First-principles data

monoclinic BaSnH in P2$_{1}$/m, gap: G0W0, wavelength: 1064, thickness: 500 by r2SCAN with independent particles and G0W0's gap, where absorption reaches 1 per μm (remark: by direct transitions alone, 0.52 eV above the indirect gap) -> absorption onset (α = 1 μm⁻¹) 1.02 eV
triclinic Sr$_{2}$C$_{7}$P in P$\bar{1}$ by r2SCAN -> mean atomic volume 15.6 Å³/atom
hexagonal Na$_{5}$AgBiAs in P$\bar{6}$m2 by r2SCAN -> D$_{calc}$ 4.08 g/cm^3, energy relative to the most stable decomposition products 48 meV atom⁻¹, energy of cohesion 2.12 eV per atom, electronic density of states at the Fermi level N(E$_{F}$) 0.01 per eV per atom
tetragonal ZrTcSb in I4/mmm by r2SCAN -> r2SCAN resistivity of a square wire of width 8 nm at 300 K 48.9 μΩ cm
rhombohedral NaNbS$_{2}$ in R3m by r2SCAN+rVV10 -> ΔE$_{f}$ -1.45 eV per atom
triclinic AgP$_{8}$I in P$\bar{1}$ by r2SCAN, averaged at 300 K -> avg. m$_{h}$* 0.57 m0
BaMn2Bi2 in P-3m1 by r2SCAN -> total magnetic moment per atom 0.00 Bohr magnetons per atom
monoclinic Na$_{8}$PdBi$_{7}$Sb$_{2}$ in Pm by r2SCAN -> total magnetic moment per atom 0.00 Bohr magnetons per atom
tetragonal PdTl$_{2}$ in I4/mcm by isotropic Eliashberg theory in PBEsol -> superconducting T$_{c}$ within the isotropic approximation to Eliashberg theory 0.8 K; vs lab value: superconducting temperature 1.32 K (C16)
DyCu2In in Fm-3m by PBEsol -> full-QHA α$_{V}$/3 at 300 K (PBEsol) 17.8 ×10⁻⁶ K⁻¹, fraction of the positive contribution to thermal expansion canceled by modes with negative Grüneisen parameters at 300 K (PBEsol) 0.0 %
rhombohedral AgHf$_{4}$N$_{3}$ in R$\bar{3}$m by r2SCAN -> D$_{calc}$ 12.98 g/cm^3, energy relative to the most stable decomposition products 70 meV atom⁻¹, energy of cohesion 6.75 eV per atom, electronic density of states at the Fermi level N(E$_{F}$) 0.21 per eV per atom
TcRh3 in P63/mmc by PBEsol -> ΔE$_{f}$ -0.08 eV per atom
CuSiBO4 in I-4 by r2SCAN -> maximum eigenvalue of the hole effective-mass tensor 14.15 m0, separation ΔE between the top valence band and the next lower band at the hole band edge 0.58 eV, min[E$_{CB2}$(k) − E$_{CB1}$(k)] for k near the CBM 3.18 eV, minimum splitting between the top two valence bands near the VBM 0.42 eV
tetragonal CsPb$_{2}$Br$_{5}$ by r2SCAN+rVV10 -> ΔE$_{f}$ -1.34 eV per atom
monoclinic Bi$_{2}$Sn$_{2}$Se$_{5}$ in C2/m by r2SCAN+rVV10 -> mean atomic volume 29.3 Å³/atom
hexagonal HgB$_{4}$N$_{4}$ in P$\bar{6}$m2 by HSE06 -> calculated electronic band gap 4.39 eV
hexagonal ScPdSn in P$\bar{6}$2c, element: Sn by r2SCAN, harmonic -> r2SCAN rms vibrational amplitude of Sn per Cartesian direction at 298 K 0.086 Å
hexagonal Zr$_{6}$PdBi$_{2}$ in P$\bar{6}$2m by phonons alone in r2SCAN, at 300 K -> electron MFP at 300 K from r²SCAN 3.9 nm
orthorhombic Rb$_{3}$NbO$_{4}$ in Pmn2$_{1}$ by r2SCAN (remark: without LO-TO splitting) -> highest optical phonon frequency at Γ 812 cm⁻¹
hexagonal Zr$_{4}$Re$_{3}$ in P6/mmm by r2SCAN -> ΔE$_{f}$ -0.29 eV per atom
rhombohedral K$_{13}$S$_{2}$ in R$\bar{3}$ by r2SCAN -> ΔE$_{f}$ -0.42 eV per atom
orthorhombic ZrIBr in Pnma by r2SCAN, averaged at 300 K -> avg. m$_{h}$* 0.99 m0
BaThO3 in Imma by r2SCAN -> static k value 26.2
LiCa2Mg3 in P63/mmc by r2SCAN -> D$_{calc}$ 1.57 g/cm^3, energy relative to the most stable decomposition products 2 meV atom⁻¹, energy of cohesion 1.92 eV per atom, electronic density of states at the Fermi level N(E$_{F}$) 0.63 per eV per atom